formula, symmetry, functional, second-order elastic constant C33 [GPa], second-order elastic constant C44 [GPa], ν (Hill average), longitudinal wave speed cL in a polycrystal [km s⁻¹], polycrystalline shear wave velocity [km s⁻¹], θD from the mean sound velocity [K]
BaO₃Sr₂, No. 164, r2SCAN, 153.8, 53.50, 0.256, 5.347, 3.063, 382.8